Simulation summary

Crystal & System & Functional & Remark & Result \\
\hline
c-Si & fluorine–arsenic defect pair (F$_{i}$–As$_{Si}$), net spin 0 μB at charge +2 and 1 μB at charge +1 & DD-r2SCAN & one charge is never the lowest (negative U); the pair isn't bound at some charges; such values missed their lab check & vertical emission energy if radiative (electron capture at charge +2) 0.39 eV; vertical photoionization energy (electron release from charge +1) 0.74 eV; vertical emission energy if radiative (hole capture at charge +1) 0.41 eV; vertical photoionization energy (hole release from charge +2) 0.75 eV \\
baddeleyite-type HfO$_{2}$ & vacancy–tungsten defect pair (V$_{Hf}$–W$_{Hf}$), net spin 1 μB at charge -1 and 0 μB at charge -2 & HSE06 & one charge is never the lowest (negative U); such energies were too low in their lab check & vertical emission energy if radiative (electron capture at charge -1) 2.65 eV \\
cubic GaAs & gallium-site bismuth, net spin 1 μB at charge +1 and 0 μB at charge 0 & r2SCAN & such energies were too low in their lab check & vertical emission energy if radiative (electron capture at charge +1) 0.32 eV; vertical photoionization energy (electron release from charge 0) 0.51 eV; vertical emission energy if radiative (hole capture at charge 0) 0.45 eV; vertical photoionization energy (hole release from charge +1) 0.64 eV \\
tetragonal SrTiO$_{3}$ & titanium-site magnesium, net spin 1 μB at charge -1 and 0 μB at charge -2 & HSE06 & one charge is never the lowest (negative U); depends on the cell's size; may include a distortion of the host itself; such energies were too low in their lab check & vertical emission energy if radiative (electron capture at charge -1) 1.66 eV; vertical photoionization energy (hole release from charge -1) 1.70 eV \\